Q: What does HSE06 hybrid DFT give for Ba2 Hf1 P4 Zr1 (P2/m, monoclinic)?
A: The density of states within about 0.2 eV of the Fermi level is 0.078 states/eV per atom.

Q: What does r²SCAN+rVV10 give for B2 Fe1 Ir1 Sr1 (I-4m2, tetragonal)?
A: The density of states within about 0.2 eV of the Fermi level is 0.604 states/eV per atom, the spin polarisation near the Fermi level is -75.23 % and the largest spin moment on one atom is 1.369 μB.

Q: What does TM give for Au1 Ba2 Cu1 (R3m, rhombohedral)?
A: The density of states within about 0.2 eV of the Fermi level is 0.706 states/eV per atom and the mean Fermi velocity is 3.366 10⁵ m/s.

Task: estimate the TM result for CoNiCu4 (P4/mmm).
Answer: density of states within about 0.2 eV of the Fermi level 0.596 states/eV per atom, spin polarisation near the Fermi level -21.28 % and largest spin moment on one atom 1.723 μB